NH3 on CoSi2(110) with mixed Co/Si termination, slab cell with a surface area of 1.21 nm² by rev-vdW-DF2 (remark: at best metastable in rev-vdW-DF2; a forced packing, past saturation; the program warned about an electronic state) → work function (7.4 per nm²) 2.40 eV, mean Bader charge per adsorbate (7.4 per nm²) -0.13 e
adsorbed CH3C layer on Si-terminated h-MoSi2(10-11), slab cell with a surface area of 1.07 nm² by rev-vdW-DF2 → work function (5.6 per nm²) 4.10 eV, mean Bader charge per adsorbate (5.6 per nm²) -1.70 e, work function (6.6 per nm²) 4.04 eV, mean Bader charge per adsorbate (6.6 per nm²) -1.70 e
H/Ru(0001) with 15.9 H atoms nm⁻² adsorbed on the originally clean surface, 0.76 nm² slab cell by rev-vdW-DF2//r²SCAN+rVV10 (remark: r2SCAN+rVV10 missed its lab check on level shifts) → work function 5.19 eV, change in work function from the unmodified surface -0.04 eV
pseudomorphic Mo on clean Ti-terminated TiN(111), 3 monolayers by r²SCAN+rVV10 (remark: the slab's magnetism may be an artefact) → work function 4.35 eV, shortest distance from the first layer to substrate Ti 2.70 Å, Bader charge per atom of the first layer -0.48 e, magnitude of the top layer's Hirshfeld spin moment per atom 0.00 μB, top layer's d-band centre relative to the Fermi level -0.12 eV
Mo (molybdenum) (#229), suspended (110)-oriented film, 1.12 nm in thickness,, thickness: 5 atomic layers, adsorbate: Cl (ordered, top side only), coverage: 7.1 atoms/nm² by PBEsol on rescaled r²SCAN geometries (remark: this method missed its lab check on elements' work functions) → work function (mean of the top and bottom faces) 4.57 eV
H/Ir(111) with 1.3 H atoms nm⁻² adsorbed on the originally clean surface, 0.76 nm² slab cell by RPBE//r²SCAN+rVV10 (remark: r2SCAN+rVV10 missed its lab check on level shifts) → work function 5.34 eV, change in work function from the unmodified surface -0.02 eV
atomic C adlayer on Al/Ni-terminated NiAl(110), slab cell with a surface area of 0.94 nm² by rev-vdW-DF2 (remark: the surface itself rearranges; lies above a mixture of thinner and denser layers in rev-vdW-DF2) → work function (5.3 per nm²) 5.03 eV, mean Bader charge per adsorbate (5.3 per nm²) -1.67 e
one Zn atom on ideal, vacancy-free freestanding monolayer graphene, as adsorbed, periodic sheet model with 72 atoms by r²SCAN+rVV10 → work function (on the atom's side) 4.34 eV
initially clean TiN(100) after adsorption of 11.2 O atoms per nm², 0.71 nm² slab cell by r²SCAN+rVV10 (remark: a rebuilt layer, which a real surface needn't reach; the slab may be too thin) → work function 5.56 eV, change in work function from the unmodified surface 2.76 eV
MoP (molybdenum monophosphide) (#187), suspended (0001)-oriented film, 1.11 nm in thickness,, atomic layers: 7, termination: Mo on both faces by PBEsol on rescaled r²SCAN geometries (remark: this method missed its lab check on elements' work functions) → work function 4.15 eV
(001) facet of θ-CuAl2, Al-terminated, with adsorbed N(CH3)3, slab cell with a surface area of 1.46 nm² by rev-vdW-DF2 → work function (0.7 per nm²) 3.28 eV, mean Bader charge per adsorbate (0.7 per nm²) -0.11 e, work function (1.4 per nm²) 2.71 eV, mean Bader charge per adsorbate (1.4 per nm²) -0.13 e, work function (2.1 per nm²) 2.32 eV, mean Bader charge per adsorbate (2.1 per nm²) -0.14 e
an adlayer of cod on Rh(211), 1.07 nm² cell, cod: 1,5-cyclooctadiene by rev-vdW-DF2 (remark: a forced packing, past saturation) → work function (3.7 per nm²) 3.93 eV, mean Bader charge per adsorbate (3.7 per nm²) -0.22 e